Calculated properties

Within r²SCAN on r²SCAN+rVV10 geometries, a surface N atom (bonded to H and Si, and to Sn of the adsorbate; donating an H bond to N; level with the adsorbate-free surface's top heavy atom) beside the adsorbed product of the step N-H* + Sn(NMe2)4 → N-Sn(NMe2)3* + HNMe2 on NH2-terminated α-cristobalite SiO2(101) (4.9 NH2/nm²) (θ = 0.61 nm⁻²) (remark: one of several forms of this termination; the surface is metastable, as it has a lower form; the product may have lower forms) is found to have a Bader charge of N (ground state) of -1.76 e and a Bader charge of N (with the core hole, counting its charge) of -1.46 e.